Task: estimate the r²SCAN+rVV10 with spin–orbit coupling result for Y_S in free-standing monolayer 2H-WS₂ (remark: such values missed their lab check).
Answer: (+/0) donor level above the valence band 0.24 eV, (+/0) donor level below the conduction band 1.47 eV, absolute (+1/0) transition level (vacuum level = 0) -5.48 eV, (0/-) acceptor level above the valence band 1.40 eV, (0/-) acceptor level below the conduction band 0.32 eV and absolute (0/-1) transition level (vacuum level = 0) -4.33 eV